Task: estimate the r2SCAN+rVV10 result for Y in place of Ti at the head-to-tail 90° domain wall on (101) in tetragonal PbTiO3 (charge -1, defect at (0.5, 0.5, 0.5) of the non-polar parent's cell, one defect per 89 Å² of wall).
Answer: smallest Y bond length, most stable domain-wall configuration 2.12 Å, q_Bader(Y) at the most stable domain-wall site 2.21 e, shortest yttrium bond in the energetically preferred domain 2.11 Å and Bader charge of Y in its preferred domain 2.20 e